DFT results

At the Meep, on r2SCAN with the gap of HSE06 level, Ag2ZnSiTe4 (I-42m) (gap: HSE06, wavelength: 270, period: 100, width: 30, height: 150) shows an extinction ratio of the wire grid at 270 nm of 48.9 dB and a transmission of the wire grid at 270 nm of 45 %.